Simulation summary

AlPt2Hf (space group Fm-3m) / LDA (VWN) / D(E) averaged from about 0.2 eV below to about 0.2 eV above E_F: 0.531 states/eV per atom / Fermi velocity averaged over the Fermi surface: 6.483 10⁵ m/s
Al4CoIr5 (space group P4/mmm), biaxially strained by -1% in the (001) plane / DFT-PBEsol / total magnetic moment per atom: 0.28 μB/atom
AlIrTiMg (space group F-43m) / DFT-PBEsol / bulk modulus B_0: 160 GPa
SnRb2H5F (space group I4mm), +2.25% strain along the [100] axis, no transverse cell relaxation / DFT-PBEsol / electron effective mass: 0.51 m_e
NaPbHfNbO6 (space group F-43m) / DFT-PBEsol (remark: doubtful) / hole effective mass m_h* harmonically averaged over directions: 1.678 m_e
Zr3O (space group R-3c), under uniaxial strain of +1.5% in the [11-20] direction / DFT-PBEsol / D(E) averaged from about 0.2 eV below to about 0.2 eV above E_F: 0.453 states/eV per atom / E_strain: 1.697 meV atom⁻¹ / stress along the uniaxial loading direction (positive for tension): 2.094 GPa
Al4Pd5Y (space group P4/mmm) / PET-OMat-S (machine-learned potential) / lowest ω_opt(Γ) (< 0 if imaginary): 52.37 cm⁻¹
Hf2Ba3Se7 (space group I4/mmm) / DFT (r2SCAN) / theoretical band gap E_g: 0.67 eV
Rb2RuI6 (space group Fm-3m) / MS2 / maximum local spin moment: 1.360 μB
HgAlSbSe (space group R3m) / hybrid DFT (HSE06) / average volume per atom: 29.3 Å3/atom
Mn5Ta4Ti (space group P4/mmm) / hybrid DFT (HSE06) (remark: without LO-TO splitting) / highest-frequency Γ mode without LO–TO splitting: 368 cm⁻¹
SnVSe3Te (space group Cm) / rev-vdW-DF2 / near-E_F spin polarization: 23.01 % / maximum local spin moment: 0.790 μB